Simulation summary

- AlZrN2 [P-3m1]: vdW-DF-C09 formation energy -1.59 eV/atom
- trigonal SnSi7C8 [P3m1, #156]: PET-OMAD-S (machine-learned potential) formation energy -0.07 eV/atom
- rhombohedral Ge5SiN8 [R-3m, #166]: PBEsol+D3 (remark: doubtful: it includes the strain energy of another functional's geometry) formation energy -0.36 eV/atom
- Ga5SbSe9, sheet: LAK (remark: doubtful: it includes the strain energy of another functional's geometry) formation energy -0.47 eV/atom
- trigonal GaCuOTe [P3m1, #156]: MACE-MPA-0 (machine-learned potential) formation energy -0.57 eV/atom
- hexagonal La2SSe2 [P-6m2, #187]: DFT-PBE formation energy -1.81 eV/atom
- hexagonal BiAg3 [P-6m2, #187]: DFT (r2SCAN) (remark: doubtful: it includes the strain energy of another functional's geometry) formation energy 0.24 eV/atom
- orthorhombic AlGaInAs3 [Imm2, #44]: optB88-vdW (remark: doubtful: it includes the strain energy of another functional's geometry) formation energy -0.39 eV/atom
- tetragonal Al2Os6C [P4/mmm, #123]: DFT-PBE formation energy 0.25 eV/atom
- tetragonal ZnMg4Se5 [I4/m, #87]: DFT (r2SCAN) (remark: doubtful: it includes the strain energy of another functional's geometry) formation energy -1.27 eV/atom
- orthorhombic GaAlPAs [Fmm2, #42]: DFT (r2SCAN) (remark: doubtful: it includes the strain energy of another functional's geometry) formation energy -0.58 eV/atom
- tetragonal BiGa3Tl3Li [P4mm, #99]: revPBE+D3(BJ) (remark: doubtful: it includes the strain energy of another functional's geometry) formation energy -0.06 eV/atom